Simulation summary

[DFT (PBE)] PtNiCo5Fe7 in Amm2 (remark: doubtful: the cell and its end members may not have kept one structure): mixing energy relative to Fe7Co5Ni2 and Fe7Co5Pt2 in the Cmmm structure = 3.815 meV/atom